{"compound": "Ag5Al", "space_group": "Cmmm, no. 65", "system": "same cell size and shape as Pt5Al", "method": "HSE06", "density of states within about 0.2 eV of the Fermi energy [states/eV per atom]": 0.233}
{"compound": "WCo4", "space_group": "I4/m, no. 87", "method": "HISS", "density of states within about 0.2 eV of the Fermi energy [states/eV per atom]": 0.225, "spin polarization around the Fermi energy [%]": -49.01, "largest single-site spin moment (m_max) [μ_B]": 1.688}
{"compound": "YbMn2Ga2", "space_group": "I4/mmm, no. 139", "method": "r²SCAN", "remark": "not the ground state; 4f moments left out", "density of states within about 0.2 eV of the Fermi energy [states/eV per atom]": 0.657, "spin polarization around the Fermi energy [%]": -29.10, "largest single-site spin moment (m_max) [μ_B]": 3.865}
{"compound": "Nb2TaMo6", "space_group": "C2/m", "system": "-1.5% uniaxial strain along [100]", "method": "PBEsol", "density of states within about 0.2 eV of the Fermi energy [states/eV per atom]": 0.500, "strain energy [meV per atom]": 3.149, "stress along the uniaxial loading direction (positive for tension) [GPa]": -4.013}
{"compound": "TiMoReSe6", "space_group": "Cm, no. 8", "method": "r²SCAN+rVV10", "density of states within about 0.2 eV of the Fermi energy [states/eV per atom]": 0.225}
{"compound": "MnRuCl6", "space_group": "C2/m, no. 12", "system": "same cell size and shape as MnRuBr6", "method": "LDA", "density of states within about 0.2 eV of the Fermi energy [states/eV per atom]": 0.622, "spin polarization around the Fermi energy [%]": -26.14, "largest single-site spin moment (m_max) [μ_B]": 4.495}
{"compound": "Mg4CuGa", "space_group": "I422, no. 97", "system": "+2.4% (110) biaxial strain", "method": "vdW-DF-cx", "density of states within about 0.2 eV of the Fermi energy [states/eV per atom]": 0.358, "direction-averaged in-plane stress σip (positive for tension) [GPa]": 2.373}
{"compound": "CaLaFe4Pb4", "space_group": "P4/mmm, no. 123", "method": "PBEsol", "density of states within about 0.2 eV of the Fermi energy [states/eV per atom]": 0.758, "spin polarization around the Fermi energy [%]": -15.95, "largest single-site spin moment (m_max) [μ_B]": 2.621}
{"compound": "CoCuIn", "space_group": "I4mm, no. 107", "system": "under 4 GPa", "method": "HSE06", "density of states within about 0.2 eV of the Fermi energy [states/eV per atom]": 0.260, "average electron speed at the Fermi level [10⁵ m/s]": 8.046}
{"compound": "Si2C3", "space_group": "Imma, no. 74", "system": "+2.4% (010) biaxial strain", "method": "GFN1-xTB (tight binding)", "remark": "doubtful: the k-mesh, or the interpolation on it, may be too coarse", "density of states within about 0.2 eV of the Fermi energy [states/eV per atom]": 0.214}
{"compound": "CoAgSb6", "space_group": "R-3, no. 148", "method": "BEEF-vdW", "density of states within about 0.2 eV of the Fermi energy [states/eV per atom]": 0.650}
{"compound": "Ag2InBi2", "space_group": "P2_1/m, no. 11", "method": "r²SCAN", "remark": "doubtful", "density of states within about 0.2 eV of the Fermi energy [states/eV per atom]": 0.410}